DFT results

Formula  Space group  System  Theory  Remark  Result  measured
TiN(111) with a full layer of O in place of the next N layer, with adsorbed HfBr4  -  associative (non-dissociative) adsorption at 1.08 nm⁻²  rev-vdW-DF2  not checked against measurements; an idealized termination  adsorption energy (negative if bound) -0.44 eV  -
a-Al2O3 between two TiN(001) contacts  -  Al atom (bonded to 4 O at 1.73 to 1.80 Å; 2.7 Å into the amorphous Al2O3 from the electrode's outer plane) in a stack  LAK ΔSCF on r2SCAN geometries  atoms' shifts narrowly missed their lab check; one small model of the interface; the stack has a lower, rebuilt form; the shift's zero is unsure by a few tenths of an eV; the frozen core made Al's shifts 12% off in test molecules  core-level Al 2p binding-energy shift (relative to the mean line 3 to 5.5 Å from the metal in the amorphous Al2O3) -0.88 eV  -
(2×1)-reconstructed Si0.5Ge0.5(100) with each dimer atom capped by a single H  -  C atom (in CH3; bonded to 3 H, and to Si of the surface) of reacted GaMe3 (split into C2H6Ga (on Ge) and CH3 (on Si)), areal coverage of 0.82 per square nanometer  PBEsol ΔSCF on r2SCAN+rVV10 geometries  its lab check passed, but had no case like this; one random arrangement of the alloy; other products may be lower  core-level C 1s binding energy (from the vacuum level of the adsorbate-free surface, calibrated to one measured line) 289.03 eV  -
gas-phase reaction InH2Me → InH2 + Me  -  -  a collision-limit estimate on r2SCAN-D4//PBE0-D3(BJ)  not checked against measurements  log10 of an upper bound on the high-pressure rate constant in s⁻¹ (200 °C) -9.6; log10 of an upper bound on the high-pressure rate constant in s⁻¹ (300 °C) -4.9; log10 of an upper bound on the high-pressure rate constant in s⁻¹ (400 °C) -1.6  -
amorphous Si3N4 with 4.3 NH2 and 4.3 NH per nm²  -  reaction N-H* + HfCl4 → N-HfCl3* + HCl at a full inhibitor layer of benzotriazole (bound by benzotriazole + NH2* → C6H4N3* + NH3; 3.4 per nm²), less one molecule per cell,, 1.16 nm² cell, gas at 10 Pa  transition-state theory on HSE06-D3(BJ)//r2SCAN+rVV10  not checked against measurements; from a constrained structure, not a true saddle; its edge-sharing tetrahedra may be unusually reactive; one patch of a glass that a learned potential made; the slab has a lower form; with estimated vibrations  log10 of the rate constant of the reaction from the adsorbed state in s⁻¹ (250 °C) 1.1  -
wurtzite zinc oxide  -  Si_{Zn}–v_{Zn}, charge +1, spin 1/2, about C1 symmetry, nucleus: Zn with 4 O at 1.94 to 2.00 Å, 2.0 Å from the atom with the most spin, the lower in isotropic coupling's size of 2 such  DD-PBE0 on HSE06 geometries  -  quadrupole coupling eQVzz/h of ⁶⁷Zn 17.4 MHz; net spin on the atom (in its Voronoi cell) 0.005 electrons  -
second intermediate (INT2) in Si-N bond cleavage by OH⁻(aq) in silicon nitride represented by the cluster Si(NH2)F2-N(SiH3)2  -  3 further explicit waters, etchant at 1 mol/L, associative path; at this point: adduct  B3LYP-D4/C-PCM  -  Si-N distance (bond to the leaving group) 1.753 Å; Si-O distance (new bond) 1.638 Å; angle between the new bond and the bond to the leaving group 122 degrees  -
MoO2Cl2 adsorbed on chlorinated monoclinic HfO2(-111), with 2.3 terminal Cl and 6.9 bridging Cl per nm²  -  coverage 0.76 per nm², intact  HSE06-D3//r2SCAN+rVV10  not checked against measurements  adsorption energy (negative if bound) -0.67 eV  -
W(110) clean surface  -  reaction Cl* + SiMe3* → SiMe3Cl (ligand's removal by a reducing agent's fragment; following SiMe3Cl → SiMe3* + Cl*; the grafted Si is bonded to three W of the surface), periodic surface cell, 1.13 nm²  r2SCAN+rVV10  -  zero-point correction to the activation barrier 0.01 eV; zero-point correction to the reaction energy (to the separated products) 0.03 eV  -
OH-terminated amorphous Ta2O5 (4.7 OH nm⁻²)  -  MoCl5 adsorbed on a full inhibitor layer of (dimethylamino)trimethylsilane (bound by SiMe3(NMe2) + H* → SiC3H9* + C2H7N; 3.9 per nm²), simulation cell cross-section 1.27 nm²  rev-vdW-DF2//r2SCAN+rVV10  not checked against measurements; one patch of a glass that a learned potential made; the slab has a lower form  molecular adsorption energy (negative if bound) -0.49 eV  -
insertion MoOF4(g) + SiCl2(g) → MoO(SiCl2F)F3(g)  -  -  ωB97X-D3(BJ)  -  Hirshfeld charge on the Mo in the product 0.93 e; Hirshfeld charge on the Si in the product 0.29 e  -
(111) orthorhombic titanium disilicide surface  #70  C54 structure, axes b < a < c, 18.6 Å slab, relaxed in the 1×1 cell, cut between atomic planes 0.28 Å apart, with Si outermost on both sides  r2SCAN meta-GGA  -  work function 4.52 eV  TiSi2 (Fddd): work function 4 eV
the gas-phase reaction ZnEt2(NH2Me) → ZnEt2 + MeNH2  -  -  r2SCAN-D4//PBE0-D3(BJ)  not checked against measurements  bond dissociation enthalpy at 298 K 42.5 kJ/mol  -
bare monoclinic ZrO2(-111)  -  N atom (in C6H18N3Zr; bonded to 2 C and Zr, and to Zr of the surface; N-C 1.46 to 1.47 Å, N-Zr 2.24 Å, N-surface Zr 2.32 Å) of reacted Zr(NMe2)4 (split into C6H18N3Zr (on O and Zr) and C2H6N (on Zr)), coverage 0.75 per nm²  r2SCAN+rVV10  other products may be lower  height above the adsorbate-free surface's top heavy atom 1.4 Å  -
the reaction AlH3I* → AlH2I* + H* on Cu(111)  -  -  harmonic transition-state theory on r2SCAN+rVV10//rev-vdW-DF2  the same calculation in rev-vdW-DF2 missed its lab check on barriers; the path may not begin at the reactant's pose; the saddle is mainly another motion than the bond's breaking  log10 of the backward rate constant in s⁻¹ (300 °C, per site at unit coverages) 10.3  -
cubic nickel monoaluminide  #221  free-standing 3.04 nm thick (110) film, 15 atomic planes, ordered array of 8.6 O adatoms per nm² on the upper surface, at 300 K, current flow in the [1-10] direction  PBEsol on rescaled r2SCAN geometries  not checked against measurements  ballistic conductance per width (Fermi level shifted by -0.2 eV) 22.5 G₀/nm; ballistic conductance per width (Fermi level shifted by -0.1 eV) 23.5 G₀/nm; ballistic conductance per width (Fermi level shifted by +0.1 eV) 24.5 G₀/nm; ballistic conductance per width (Fermi level shifted by +0.2 eV) 25.4 G₀/nm  -